Simulation summary

monoclinic MgBe₂H₆ in C2 | DFT (r2SCAN) | calculated density 0.95 g cm⁻³ | energy relative to competing phases 24 meV/atom | cohesion energy 2.72 eV per atom
triclinic Ag₃Au₅S₄ in P1 | r2SCAN with spin-orbit coupling | r2SCAN spin splitting at the valence band maximum 30 meV | conduction-band-edge spin splitting calculated with r²SCAN 75 meV | valley splitting Δv of the valence band edge at the r²SCAN level 0.000 meV